DFT results

Formula; Space group; Case; Theory; Remark; Substitution energy E_sub [eV]
Sr2Pt4Al3Si; C222; Ni substituting for Al (4-fold site), 1 in 9; HSE06; doubtful; 1.3
Sn₃Si₅; P4̄m2; Al(Sn) (site 2 of 2), 1/12 substitution; MS2; doubtful: it includes the strain energy of another functional's geometry; 0.0
Ti₂Pd₂InGa; P6̄m2; Mg(Ti), 1/12 substitution; GGA-PBEsol; doubtful; 0.3
L10 NbIr; -; Ba(Nb), 1/16 substitution; r²SCAN; -; 4.8